Q: What does r²SCAN give for Be2BP2 (space group P2/m)?
A: The magnetic moment is 0.0 μB/atom.

As measured, MoI3 (phase not stated) has a formation enthalpy of -113 kJ/mol.
Task: estimate the r²SCAN+D4 result for orthorhombic MoI$_3$ (space group Pmmn, orthorhombic).
Answer: ΔE$_f$ -0.4 eV/atom

Q: What does HSE give for rhombohedral FrSbPo$_2$ (space group R$\bar{3}$m, rhombohedral)?
A: The calculated minimum vertical gap between the valence and conduction bands is 0.93 eV and the calculated band gap with SOC is 0.00 eV.

Q: What does r²SCAN give for tetragonal RbCuCl$_2$F (space group I4/mcm, tetragonal)?
A: The magnetic moment is 0.0 μB/atom.